Calculated properties

Within DFT-r2SCAN, neutral Va_Sc in YSc₂Cu (Cmcm) (supercell size: 32 atoms) is found to have a density of states within about 0.4 eV of the Fermi level of 1.071 states/eV per atom. Within r2SCAN-L, Ge_Cu (site 1 of 2) in Cu₃AsS₄ (I4̄2m) (substitution level 1/12) is found to have a density of states within about 0.4 eV of the Fermi level of 0.331 states/eV per atom. Pb_Ag in Ag₂IrF₆ (P3̄1m) (x_Pb = 25%) was studied in DFT-PBEsol, where its density of states within about 0.4 eV of the Fermi level equals 0.708 states/eV per atom, its spin polarisation near the Fermi level equals -22.98 %, its net spin moment of the cell equals 0.993 μB and its largest spin moment on one atom equals 0.271 μB. Al₈GaB₁₅P₂₄ (P3m1) was studied in DFT-PBEsol, where its density of states within about 0.4 eV of the Fermi level equals 0.077 states/eV per atom. As_Si (5-fold site) in Mg₅Si₃ (Fmmm) (substitution level 1/12) was studied in DFT (LDA), where its density of states within about 0.4 eV of the Fermi level equals 0.329 states/eV per atom. Within DFT-r2SCAN, Mo_Ta in TaCo₇ (Fm3̄m) (substitution level 1/4) is found to have a density of states within about 0.4 eV of the Fermi level of 0.833 states/eV per atom, a spin polarisation near the Fermi level of -56.74 % and a largest spin moment on one atom of 2.090 μB. Within DFT (LDA), neutral Va_Zr (site 2 of 3) in Zr₃Ti₄NiSi₈ (Pm) (supercell size: 32 atoms) is found to have a density of states within about 0.4 eV of the Fermi level of 0.523 states/eV per atom. Within DFT-HSE06, neutral Va_Ge (5-fold site) in La₂Au₄AgGe₃ (P4̄m2) (supercell size: 30 atoms) is found to have a density of states within about 0.4 eV of the Fermi level of 0.359 states/eV per atom.